DFT results

collision-limit rate theory on ωB97M-V//ωB97X-D3(BJ) run on gas-phase proton-transfer reaction NbH3Cl2 + H2 → NbH4Cl + HCl (remark: this method missed its lab check on rates; no saddle was found, and the real rate may be far lower) finished: log10 of an upper bound on the fraction of collisions that lead to reaction at 100 °C in the high-pressure limit = -26.1, log10 of an upper bound on the fraction of collisions that lead to reaction at 200 °C in the high-pressure limit = -20.4, log10 of an upper bound on the fraction of collisions that lead to reaction at 300 °C in the high-pressure limit = -16.6, log10 of an upper bound on the fraction of collisions that lead to reaction at 400 °C in the high-pressure limit = -14.0
collision-limit rate theory on ωB97M-V//ωB97X-D3(BJ) run on the gas-phase protolysis In(CH3O)F2 + CH3OH → In(CH3O)2F + HF (remark: this method missed its lab check on rates; no saddle was found, and the real rate may be far lower) finished: log10 of an upper bound on the fraction of collisions that lead to reaction at 100 °C in the high-pressure limit = -5.2, log10 of an upper bound on the fraction of collisions that lead to reaction at 200 °C in the high-pressure limit = -4.4, log10 of an upper bound on the fraction of collisions that lead to reaction at 300 °C in the high-pressure limit = -3.9, log10 of an upper bound on the fraction of collisions that lead to reaction at 400 °C in the high-pressure limit = -3.6
collision-limit rate theory on ωB97M-V//ωB97X-D3(BJ) run on homogeneous gas reaction in which TiHF3 and BH3 swap ligands to yield TiH2F2 and BH2F (remark: not checked against measurements; no saddle was found, and the real rate may be far lower; the pair may be trapped as a complex) finished: log10 of an upper bound on the fraction of collisions that lead to reaction at 100 °C in the high-pressure limit = -8.1, log10 of an upper bound on the fraction of collisions that lead to reaction at 200 °C in the high-pressure limit = -6.2, log10 of an upper bound on the fraction of collisions that lead to reaction at 300 °C in the high-pressure limit = -5.0, log10 of an upper bound on the fraction of collisions that lead to reaction at 400 °C in the high-pressure limit = -4.1
collision-limit rate theory on ωB97M-V//ωB97X-D3(BJ) run on gas-phase protolysis Ni(tmeda)ClF + HF → Ni(tmeda)F2 + HCl, tmeda: tetramethylethylenediamine (remark: this method missed its lab check on rates; no saddle was found, and the real rate may be far lower) finished: log10 of an upper bound on the fraction of collisions that lead to reaction at 100 °C in the high-pressure limit = -8.1, log10 of an upper bound on the fraction of collisions that lead to reaction at 200 °C in the high-pressure limit = -6.4, log10 of an upper bound on the fraction of collisions that lead to reaction at 300 °C in the high-pressure limit = -5.3, log10 of an upper bound on the fraction of collisions that lead to reaction at 400 °C in the high-pressure limit = -4.5
collision-limit rate theory on ωB97M-V//ωB97X-D3(BJ) run on homogeneous gas reaction in which CuI and BCl3 swap ligands to yield CuCl and BCl2I (remark: not checked against measurements; no saddle was found, and the real rate may be far lower) finished: log10 of an upper bound on the fraction of collisions that lead to reaction at 100 °C in the high-pressure limit = -9.4, log10 of an upper bound on the fraction of collisions that lead to reaction at 200 °C in the high-pressure limit = -7.3, log10 of an upper bound on the fraction of collisions that lead to reaction at 300 °C in the high-pressure limit = -5.9, log10 of an upper bound on the fraction of collisions that lead to reaction at 400 °C in the high-pressure limit = -4.9
collision-limit rate theory on ωB97M-V//ωB97X-D3(BJ) run on homogeneous gas reaction in which HfH3I and BH3 swap ligands to yield HfH4 and BH2I (remark: not checked against measurements; no saddle was found, and the real rate may be far lower; the pair may be trapped as a complex) finished: log10 of an upper bound on the fraction of collisions that lead to reaction at 100 °C in the high-pressure limit = -18.4, log10 of an upper bound on the fraction of collisions that lead to reaction at 200 °C in the high-pressure limit = -14.6, log10 of an upper bound on the fraction of collisions that lead to reaction at 300 °C in the high-pressure limit = -12.1, log10 of an upper bound on the fraction of collisions that lead to reaction at 400 °C in the high-pressure limit = -10.4
collision-limit rate theory on ωB97M-V//ωB97X-D3(BJ) run on gas-phase proton-transfer reaction InF3 + CH3OH → In(CH3O)F2 + HF (remark: this method missed its lab check on rates; no saddle was found, and the real rate may be far lower) finished: log10 of an upper bound on the fraction of collisions that lead to reaction at 300 °C in the high-pressure limit = -2.6, log10 of an upper bound on the fraction of collisions that lead to reaction at 400 °C in the high-pressure limit = -2.3